Formula; Space group; Case; Method; Remark; Result
GaAlBSb3; #9; P1 order with 71% unlike pairs; GGA-PBEsol; -; "theoretical Vickers hardness (Hv, empirical model) 6.080 GPa; longitudinal wave velocity of the polycrystalline aggregate 4.725 km/s; vt (polycrystal) 2.753 km/s; ΘD (elastic) 312.5 K"
HgTaNi2; P4/mmm; -; GGA-PBEsol; -; "elastic tensor component C13 115.7 GPa; elastic tensor component C33 225.0 GPa; elastic tensor component C44 54.14 GPa; Poisson's ratio (Voigt–Reuss–Hill average) 0.343; longitudinal wave velocity of the polycrystalline aggregate 4.141 km/s; vt (polycrystal) 2.023 km/s"
AgFeS2; #194; -; WC; -; total magnetic moment per atom 0.2 μ_B/atom
KBi2NbO6; #12; -; LC-ωPBE; -; calculated E_gap 9.0 eV
Pt5Cu; #189; -; DFT-LDA; doubtful: it includes the strain energy of another functional's geometry; energy relative to the Cmmm phase 91.02 meV/atom
C9H3Cl2NO2S; #15; -; HSE12; -; calculated E_gap 4.0 eV
Cu2CoI4; #42; -; GGA-PBEsol; -; volume per atom 29 Å³/atom
W2Co2NiRh; #5; +0.8% biaxial strain in the (001) plane; SG4; -; electronic density of states near the Fermi level (within about 0.2 eV) 1.063 states/eV per atom
Ta2MoGa2; #127; -; r²SCAN; -; formation energy from the elements -0.3 eV per atom
Zr3Co2In3; #189; -; PBEsol+DMFT; -; "maximum long-time d-shell magnetic moment in the paramagnetic phase 0.177 Bohr magnetons; largest instantaneous d-shell moment m_inst 1.467 Bohr magnetons; quasiparticle mass enhancement factor m*/mb 1.202"
CrGa2Sb2; #72; -; MGGAC; -; total magnetic moment per atom 0.4 μ_B/atom
WMo2Se4Te2; #187; -; SCAN+rVV10; -; formation energy from the elements -0.4 eV per atom
CsAuSe2; P4/mbm; at 1.5 GPa; r²SCAN; -; harmonic average of the effective mass of holes over crystal directions 0.977 m_e
CuInSn2O6; #146; +2% uniaxial strain along [11-20]; r²SCAN; doubtful: the average over energy may be far from the value at the Fermi level itself, and can even change the other way; electronic density of states near the Fermi level (within about 0.2 eV) 0.647 states/eV per atom
In4AlNSb4; #160; -; GGA-PBEsol; -; volume per atom 29 Å³/atom
CoPt4; I4/mmm; spins alternating (001) planes; GGA-PBEsol; -; total magnetic moment per atom 0.0 μ_B/atom
Fe4Ge; #87; spins up-up-down; r²SCAN; -; calculated E_gap 0.0 eV
Ag8In3Sn; #160; -; DFT-LDA; doubtful: the k-mesh, or the interpolation on it, may be too coarse; electronic density of states near the Fermi level (within about 0.4 eV) 0.353 states/eV per atom
AgAu2Sn; #36; -; rev-vdW-DF2; doubtful: it includes the strain energy of another functional's geometry; formation energy from the elements 0.0 eV per atom
WN; #62; -; DFT-LDA; -; electronic density of states near the Fermi level (within about 0.2 eV) 0.415 states/eV per atom
Na2InH5; P4/mmm; -; PET-OMAD-S (machine-learned potential); doubtful: the cell is unstable against strain in DFT; "elastic tensor component C11 34.82 GPa; elastic tensor component C12 1.01 GPa; elastic tensor component C13 7.13 GPa; elastic tensor component C33 73.93 GPa; elastic tensor component C44 -10.56 GPa"
RbMgCrCl6; P312; on the lattice of RbMgCrBr6; r²SCAN; -; maximum atom-resolved spin moment 2.985 Bohr magnetons
Ga2AlN2P; P3m1; at 10 GPa; r²SCAN; -; electronic density of states near the Fermi level (within about 0.2 eV) 0.082 states/eV per atom
TiCu3Al; #63; -; GGA-PBEsol; -; lowest zone-centre optic mode frequency (negative when imaginary) 65.46 1/cm